DFT results

crystal	case	theory	remark	quadrupole coupling eQVzz/h of ²⁷Al [MHz]	net spin on the atom (in its Voronoi cell) [electrons]
AlN (aluminum nitride)	($\mathrm{Ge_{Al}}$ + $\mathrm{Sc_{Al}}$) complex, charge 0, spin 1/2, about C1 symmetry, nucleus: Al with 4 N at 1.87 to 1.90 Å, 3.17 Å from the atom with the most spin	r²SCAN on HSE06 geometries	this charge is never the stable one	-2.13	0.010
α-alumina	$\mathrm{Pt_{i}}$, charge +1, spin 1/2, about C1 symmetry, nucleus: Al with 6 O at 1.84 to 2.01 Å, 4.0 Å from the atom with the most spin	r²SCAN on HSE06 geometries	-	2.28	0.006
zircon-type hafnium silicate	($\mathrm{Al_{Si}}$ + $\mathrm{Ti_{Hf}}$) complex, charge +2, spin 3/2, about C1 symmetry, nucleus: Al with 4 O at 1.69 to 1.81 Å, part of the defect, 1.81 Å from the atom with the most spin	DD-PBE0 on HSE06 geometries	-	-14.9	-0.005